Computed values

a shorted capacitor of tetragonal (P4mm) PbTiO3 (001) between Ir-ended IrAl(001) electrodes, 16 cation planes thick, ending in TiO2 below and PbO above, CsCl-type IrAl strained to fit the film, abrupt single-domain model, polarized away from the top interface by LDA on r2SCAN+rVV10 geometries (remark: not checked against measurements; the electrode is strained by up to 8.3%; carriers spilled into the film in r2SCAN+rVV10, so barriers and fields reflect a pinned band edge, not the interface) -> out-of-plane electric field in the film (negative if it opposes the polarization) -2.5 MV/cm
a shorted capacitor of monoclinic (P21/c) Hf0.5Zr0.5O2 (001) between W(110) electrodes, 8 cation planes thick, ordered alloy, clamped to the polar phase's lattice, twofold axis a along the polar phase's long axis, bcc W strained to fit the film, abrupt single-domain model by PBEsol on r2SCAN+rVV10 geometries (remark: not checked against measurements) -> out-of-plane electric field in the film (magnitude) 0.0 MV/cm
a shorted capacitor of wurtzite AlN (0001) between Ir(111) electrodes, 8 cation planes thick, fcc Ir strained to fit the film, abrupt single-domain model by PBEsol on r2SCAN+rVV10 geometries (remark: not checked against measurements) -> out-of-plane electric field in the film (negative if it opposes the polarization) 1.1 MV/cm
a shorted capacitor of polar (Pca21) Hf0.5Zr0.5O2 (001) between Mo(110) electrodes, 8 cation planes thick, ordered alloy, bcc Mo strained to fit the film, abrupt single-domain model, polarization counted from cubic fluorite, with Y in place of all the outermost cations and 1/2 O removed for each outermost cation at its top interface, polarized toward the top interface by LDA on r2SCAN+rVV10 geometries (remark: not checked against measurements) -> out-of-plane electric field in the film (negative if it opposes the polarization) -3.2 MV/cm
a shorted capacitor of wurtzite Al0.75Sc0.25N (0001) between Si-ended NiSi2(111) electrodes, 8 cation planes thick, ordered alloy with zigzag chains of the rarer cation, fluorite-type NiSi2 strained to fit the film, abrupt single-domain model by r2SCAN+rVV10 (remark: not checked against measurements) -> out-of-plane electric field in the film (negative if it opposes the polarization) -0.4 MV/cm
thin-film AlN(0001) capacitor (wurtzite phase, MoO2-terminated SrMoO3(001) electrodes, short-circuited), 8 cation planes thick, cubic perovskite SrMoO3 strained to fit the film, single domain by TASK on r2SCAN+rVV10 geometries (remark: not checked against measurements; an electrode reconstructed; an interface reacted; sensitive to spin) -> out-of-plane electric field in the film (negative if it opposes the polarization) -8.5 MV/cm
wurtzite-type AlN(0001) capacitor with Ni-terminated NiAl(001) electrodes at zero bias, thickness = 8 cation planes, misfit strain applied to the CsCl-type NiAl electrodes, abrupt interfaces and a single domain assumed by PBEsol on r2SCAN+rVV10 geometries (remark: not checked against measurements; the electrode is strained by up to 6.0%) -> out-of-plane electric field in the film (negative if it opposes the polarization) -3.2 MV/cm
a shorted capacitor of polar (Pca21) ZrO2 (001) between Nb(110) electrodes, 8 cation planes thick, bcc Nb strained to fit the film, abrupt single-domain model, polarization counted from cubic fluorite by RPBE on r2SCAN+rVV10 geometries (remark: not checked against measurements) -> out-of-plane electric field in the film (negative if it opposes the polarization) -1.4 MV/cm
shorted BaTiO3-based FeCAP (P4mm phase, (001) orientation) with Ir(001) electrodes, 17 cation planes thick, ending in TiO2, fcc Ir strained to fit the film, abrupt single-domain model by PBEsol on r2SCAN+rVV10 geometries (remark: not checked against measurements; carriers spilled into the film in r2SCAN+rVV10, so barriers and fields reflect a pinned band edge, not the interface) -> out-of-plane electric field in the film (negative if it opposes the polarization) -1.8 MV/cm
short-circuited NiSi2/o-ZrO2/NiSi2 heterostructure (polar Pca2_1 phase, Ni-terminated electrodes, all layers (001)-oriented), monodomain ferroelectric 8 cation layers thick, NiSi2 (CaF2 structure) constrained to its in-plane lattice, abrupt interfaces, polarization with respect to Fm-3m fluorite by PBEsol in Quantum ESPRESSO on r2SCAN+rVV10 geometries (remark: not checked against measurements; the electrode is strained by up to 5.8%) -> out-of-plane electric field in the film (negative if it opposes the polarization) 1.0 MV/cm
short-circuited Ti/wz-Al0.67Sc0.33N/Ti heterostructure with all layers (0001)-oriented, single-domain film of 8 cation layers, zigzag-chain ordering of the minority cation, hcp Ti coherently strained to the film by RPBE on r2SCAN+rVV10 geometries (remark: not checked against measurements; an electrode reconstructed; an interface reacted) -> out-of-plane electric field in the film (negative if it opposes the polarization) 1.3 MV/cm
short-circuited TiC(001)/KNbO3(001)/TiC(001) heterostructure with KNbO3 in the tetragonal P4mm phase, 16 cation planes thick, ending in NbO2 below and KO above, rock-salt TiC strained to fit the film, abrupt single-domain model, polarized toward the top interface by RPBE on r2SCAN+rVV10 geometries (remark: not checked against measurements; the electrode is strained by up to 8.1%; sensitive to the k-mesh; carriers spilled into the film in r2SCAN+rVV10, so barriers and fields reflect a pinned band edge, not the interface) -> out-of-plane electric field in the film (negative if it opposes the polarization) -1.9 MV/cm